First-principles data

Calculations on C<sub>2</sub>H<sub>2</sub>* → 2 CH* on Ru(10-15) with r2SCAN+rVV10//rev-vdW-DF2 (remark: not checked against measurements) yield a reaction energy with each species adsorbed separately of -0.45 eV.

With rev-vdW-DF2, we obtain for *HCOOH → *CHOH + *O over Co(0001) (remark: not checked against measurements) a reaction energy with each species adsorbed separately of -0.18 eV.

Calculations on the reaction Ge (adatom) + Si (top layer) → Ge (top layer) + Si (adatom) (an adatom's exchange into the top layer) on 2×1 reconstruction of the clean Si(001) surface (surface supercell of 2.36 nm²) with rev-vdW-DF2//r2SCAN+rVV10 (remark: not checked against measurements; a bare dimer is flat rather than buckled in some state) yield an energy change of the reaction of 0.54 eV and a reaction energy to the product at the most stable site found of 0.32 eV.

Calculations on the etch step (*Si)SiH3 + H(g) → *Si• + SiH4(g) (H• breaking the last Si-Si back bond; once the site has reacted with 2 H2) on (2×1) Si(100) with H on every dimer atom, one each (cell area 1.18 nm²) with r2SCAN+rVV10 (remark: not checked against measurements) yield an energy of reaction between the separated reactants and the separated products of -1.41 eV, an energy of reaction from the isolated reactants to the adsorbed products, without desorption of -1.66 eV and a desorption energy of the volatile product of 0.25 eV.

With r2SCAN+rVV10//rev-vdW-DF2, we obtain for the reaction AlH(Me-amd)* → AlH* + Me-amd* on Al/Ni-terminated NiAl(110) (Me-amd: N,N'-dimethylacetamidinate) (remark: this method puts whole depositions too far uphill) a reaction energy with each species adsorbed separately of 0.82 eV.

Calculations on the reaction [C6H6N]* + Hf(MeCp)2Me2 → Me* + [C6H6N]Hf(MeCp)2Me (Hf(MeCp)2Me2 = dimethylbis(methylcyclopentadienyl)hafnium) at a full inhibitor layer of aniline (bound by aniline + OH* → C6H6N* + H2O; 4.2 per nm²), less one molecule per cell, on a-HfO<sub>2</sub> (6.7 OH/nm²) (supercell area of 1.19 nm²) with HSE06-D3(BJ)//r2SCAN+rVV10 (remark: not checked against measurements; one patch of a glass that a learned potential made) yield a ΔE<sub>rxn</sub> (separated reactants → adsorbed products) of -0.61 eV and an E(separated products) − E(separated reactants) of 0.71 eV.

Calculations on the reaction MoCp(NO)* → Mo(Cp)* + NO* on Mo(110) with rev-vdW-DF2 (remark: this method puts whole depositions too far uphill) yield a reaction energy with each species adsorbed separately of 0.16 eV.

With RPBE//rev-vdW-DF2, we obtain for the elementary step W(CH<sub>3</sub>)<sub>2</sub>* + * → W(CH<sub>3</sub>)* + CH<sub>3</sub>* on W(110) (remark: this method puts whole depositions too far uphill) a reaction energy with each species adsorbed separately of 0.13 eV.

Calculations on the reaction Ru(PhEt)(Et-chd) → Ru(PhEt)* + Et-chd (Ru(PhEt)(Et-chd) = (1-ethyl-1,4-cyclohexadiene)(ethylbenzene)ruthenium) at a full inhibitor layer of bis(dimethylamino)dimethylsilane (bound by SiMe2(NMe2)2 + H* → SiC4H12N* + C2H7N; 2.1 per nm²), less one molecule per cell, on amorphous SiO2 with 4.1 OH per nm² (1.45 nm² cell) with optB88-vdW//r2SCAN+rVV10 (remark: not checked against measurements; one patch of a glass that a learned potential made; other bonds change too; the reference layer relaxed to a lower form; the slab has a lower form) yield a ΔE<sub>rxn</sub> (separated reactants → adsorbed products) of 0.32 eV and an E(separated products) − E(separated reactants) of 2.21 eV.

With RPBE//rev-vdW-DF2, we obtain for the reaction CH3N(C)CH2CH2N(C)CH2* → CH3N(C)CH2CH2NC* + CH2* on Al/Co-terminated CoAl(110) (remark: not checked against measurements) a reaction energy with each species adsorbed separately of -0.67 eV.

Calculations on the reaction O-H* + MoF6 → O-MoF5* + HF (with that O pulled off the surface in the product's settled form) on a-TiO<sub>2</sub> (4.1 OH/nm²) (supercell area of 1.46 nm²) with ωB97M-V//r2SCAN+rVV10 (remark: not checked against measurements; one patch of a glass that a learned potential made) yield a ΔE<sub>rxn</sub> (separated reactants → adsorbed products) of -0.47 eV, an E(separated products) − E(separated reactants) of -0.05 eV, an annealed-surface reaction energy, separated reactants to separated products of -1.07 eV and an E<sub>des</sub> of the gaseous product of 0.42 eV.

With rev-vdW-DF2//r2SCAN+rVV10, we obtain for the reaction [C4H9S]* + MoCl5 → Cl* + [C4H9S]MoCl4 at a full inhibitor layer of butanethiol (bound by BuSH + OH* → C4H9S* + H2O; 4.1 per nm²) on native oxide of tungsten, modeled as amorphous WO<sub>3</sub> with 4.1 OH per nm² (supercell area of 1.46 nm²) (remark: not checked against measurements; one patch of a glass that a learned potential made; other bonds change too) an E(separated products) − E(separated reactants) of 0.71 eV.

With RPBE//rev-vdW-DF2, we obtain for the reaction Al(N(CH3)2)2(Cp)* → Al(N(CH3)2)2* + (Cp)* on Al-terminated γ-TiAl(110) (remark: this method puts whole depositions too far uphill) a reaction energy with each species adsorbed separately of -0.64 eV.

With rev-vdW-DF2, we obtain for cyclo[CH(SiCl)CHCHCHCH]* → C5H5* + SiCl* on the Si-terminated IrSi(011) surface (b < a < c) (remark: not checked against measurements) a reaction energy with each species adsorbed separately of 0.40 eV.

Calculations on the reaction MoF6* + SiI3* → MoF5* + SiFI3* on Si-terminated Mo3Si(110) with rev-vdW-DF2 (remark: this method puts whole depositions too far uphill) yield a reaction energy with each species adsorbed separately of -1.28 eV.

Calculations on CCCC* ⟶ 2 C2* on tetragonal WSi<sub>2</sub>(112) with Si termination with rev-vdW-DF2 (remark: not checked against measurements) yield a reaction energy with each species adsorbed separately of 0.96 eV.

Calculations on the ligand transfer F* + Al(C2H5)3 → C2H5* + AlF(C2H5)2, which hands C2H5 to a top Zn atom (originally bonded to 4 F and 1 O) on fluorinated wurtzite ZnO(10-10), with 11.9 F per nm² (1.34 nm² cell) with HSE06-D3(BJ)//r2SCAN+rVV10 (remark: not checked against measurements; the surface is metastable, as it has a lower form) yield an energy of reaction between the separated reactants and the separated products of -0.50 eV.

With HSE06-D3(BJ)//r2SCAN+rVV10, we obtain for the reaction H2O(g) → OH* + H* (dissociative adsorption; OH goes to the Al atom and H to the N atom) at two bonded surface atoms (bare Al and bare N) on AlN(10-10) surface without adsorbates (surface supercell of 1.23 nm²) (remark: not checked against measurements) a reaction energy from separated reactants to product of -3.14 eV.

Calculations on the reaction Al(acac)(CH3)2* → Al(CH3)2* + acac* on Rh(111) (acac: acetylacetonate) with optB88-vdW//rev-vdW-DF2 (remark: this method puts whole depositions too far uphill; a bond is so stretched that an adsorbate may be little more than its pieces) yield a reaction energy with each species adsorbed separately of 0.86 eV.

Calculations on the reaction CoCp2 → CoC5H5* + C5H5* (CoCp2 = bis(cyclopentadienyl)cobalt) on clean (111) facet of Cu (supercell area of 0.88 nm²) with optB88-vdW//r2SCAN+rVV10 (remark: not checked against measurements) yield an energy of the adsorbed products relative to the separated reactants, with surface annealing of -1.17 eV.

With HSE06-D3(BJ)//r2SCAN+rVV10, we obtain for the reaction CH3* + H* → CH4(g) (recombinative desorption) at the two atoms of one dimer (Ge-CH3 and Ge-H) on hydrogen-passivated (2×1) reconstruction of the germanium (001) surface, outside the reaction site (surface supercell of 2.56 nm²) (remark: not checked against measurements) a ΔE<sub>rxn</sub> (separated products) of 1.05 eV, a ΔE<sub>r</sub> to the adsorbed product state, prior to desorption of 0.85 eV and a desorption energy of the gas-phase product of 0.21 eV.

Calculations on the reaction RuH2(PF3)4* → RuH(PF3)4* + H* on Ru/Si-terminated CsCl-type RuSi(110) with rev-vdW-DF2 (remark: this method puts whole depositions too far uphill) yield a reaction energy with each species adsorbed separately of -0.16 eV.

Calculations on the reaction Ti-O + H2O → Ti-OH + H-O of one molecule with one Ti-O bond in TiSi<sub>2</sub>O<sub>6</sub> in non-crystalline form (mean value for 3 representative bonds) with PBE0-D3(BJ) on r2SCAN+rVV10 geometries (remark: the same calculation in r2SCAN+rVV10 missed its lab check on reaction energies; a learned potential made the glass; the search is unsure in glasses with a metal; at some sites the attacked bond doesn't fully break) yield a product-state energy with the free molecule plus empty glass as the zero of energy (negative = more stable) of 0.13 eV.

With r2SCAN+rVV10, we obtain for the reaction pyridine → C5H5N(H)* (in which the surface's O-H bond parts, with what it took from the surface in brackets) on a-MoO<sub>3</sub> surface (4.1 OH nm⁻²) representing the native oxide of molybdenum (supercell area of 1.46 nm²) (remark: not checked against measurements; one patch of a glass that a learned potential made; other bonds change too) a ΔE<sub>rxn</sub> (separated reactants → adsorbed products) of -1.74 eV.